Calculated properties

- a single Ru adatom on Cu(111) with a quarter monolayer of O: DFT-PBEsol (remark: not checked against measurements; the adatom is metastable, as it's lower once it enters or rearranges the surface; the added element's arrangement is assumed) Ea for hopping along the fast-diffusion direction 1.648 eV
- clean W(110), tetrakis(dimethylamido)hafnium adsorbed on a full inhibitor layer of butylphosphonic acid (bound by BuPO3H2 → PC4H10O3* + ½ H2; 5.4 per nm²), 1.48 nm² cell: rev-vdW-DF2//r²SCAN+rVV10 (remark: not checked against measurements) adsorption energy of the intact molecule, negative when bound -0.64 eV
- amorphous SiO2 with 4.1 OH per nm², isopropoxodimethylaluminium adsorbed, 1.45 nm² cell: transition-state theory on rev-vdW-DF2//r²SCAN+rVV10 (remark: not checked against measurements; one patch of a glass that a learned potential made; the reference surface relaxed to a lower form; the slab has a lower form) activation energy of non-dissociative desorption at 250 °C (Arrhenius) 1.56 eV, common logarithm of k_des in s⁻¹ for the molecularly adsorbed species leaving intact at 150 °C 2.0, common logarithm of k_des in s⁻¹ for the molecularly adsorbed species leaving intact at 250 °C 5.5, common logarithm of k_des in s⁻¹ for the molecularly adsorbed species leaving intact at 350 °C 7.9, common logarithm of k_des in s⁻¹ for the molecularly adsorbed species leaving intact at 450 °C 9.6
- extra O atom at an interstitial site near the amorphous HfO2/amorphous In3GaZn2O8 interface, 0.4 Å into the amorphous In3GaZn2O8 from interface 1, bonded to 1 Hf + 1 O + 2 Zn at charge 0, bonded to 2 In + 2 Zn at charge -2: DFT-HSE06 (remark: one site in one model; shallow levels aren't counted) stable defect charge at EF − EV = 0, with EV that of a-In3GaZn2O8 0.00 e, stable charge q with the Fermi energy at the amorphous In3GaZn2O8 conduction-band edge -2 e
- wurtzite AlN, B-vacancy pair (B_Al–Vac_N), in its lowest form at each charge: DFT-HSE06 (remark: not checked against measurements) CTL (0/-1) referenced to the valence band edge, cell volume changed hydrostatically by -1.5% 4.870 eV, CTL (0/-1) referenced to the valence band edge, cell volume changed hydrostatically by +1.5% 4.643 eV, (0/-1) charge transition level above the VBM at -2% biaxial strain in the (001) plane 5.188 eV, defect level E(0/-1) − Ev in the most stable orientation, uniaxially stressed along [100] to -1% strain 4.906 eV, defect level E(0/-1) − Ev in the most stable orientation, uniaxially stressed along [100] to +1% strain 4.694 eV
- gaseous BMe2(OH2), name: aquadimethylboron: ωB97X-D3(BJ) B partial atomic charge (Hirshfeld) -0.03 e, Hirshfeld fragment charge per coordinated methyl group -0.14 e, Hirshfeld charge on the aqua ligand 0.31 e, Hirshfeld spin on B 0.68, Hirshfeld spin population on each methyl ligand 0.11, Hirshfeld spin population on the aqua ligand 0.09
- reaction CH3CHCH(a) → CH3CCH(a) + H(a) on δ-Ni2Si(100), Ni termination, b < a < c axis convention: r²SCAN+rVV10//rev-vdW-DF2 (remark: the same calculation in rev-vdW-DF2 missed its lab check) barrier height from the adsorbed reactant to the transition state 1.02 eV
- SiH(NMe2)3 adsorbed on bare Rh(111), coverage 1.01 per nm², intact: r²SCAN+rVV10 (remark: this method missed its lab check; partly dissociated, with a bond stretched by over 18%; at best metastable, as a reacted form is lower in r2SCAN+rVV10) adsorption energy E_ads (negative = exothermic) -2.67 eV
- gas-phase reaction Ge(EtCp)2 → Ge(EtCp) + EtCp: a collision-limit estimate on r²SCAN-D4//PBE0-D3(BJ) (remark: not checked against measurements) log10 of an upper bound on the high-pressure rate constant in s⁻¹ at 200 °C -6.5, log10 of an upper bound on the high-pressure rate constant in s⁻¹ at 300 °C -1.7, log10 of an upper bound on the high-pressure rate constant in s⁻¹ at 400 °C 1.7
- gas-phase dissociative ionization e⁻ + ZrCp2Cl2 → ZrCp2Cl + Cl⁺ + 2 e⁻: B2GP-PLYP-D3(BJ)//ωB97X-D3(BJ) (remark: not checked against measurements) thermodynamic threshold energy at 0 K 17.35 eV
- isolated neutral Ni–Re atom pair, lowest electronic state found, head-on collision, by centre-of-mass energy: scalar-relativistic ωB97M-V (remark: not checked against measurements) r_min at 300 eV 0.855 Å, r_min at 1000 eV 0.648 Å, r_min at 3000 eV 0.4733 Å
- the Au vacancy on Au-terminated fluorite AuAl2(100), ideal cut, lowest-energy termination: RPBE + transition-state theory with r²SCAN vibrations (remark: the same calculation in r2SCAN missed its lab check on pure metals' adatoms; its lowest form is 2 × Au vacancy plus Au on Al's site plus Al adatom; a lower path may exist; this ideal face wouldn't be stable in equilibrium) log10 D of the defect itself, not weighted by its concentration, in cm²/s at 300 °C -9.1, base-10 logarithm of the surface mass-transport coefficient δD in cm³ s⁻¹ at 100 °C, stoichiometric material -20.8, base-10 logarithm of the surface mass-transport coefficient δD in cm³ s⁻¹ at 300 °C, stoichiometric material -16.4, base-10 logarithm of the surface mass-transport coefficient δD in cm³ s⁻¹ at 400 °C, stoichiometric material -15.1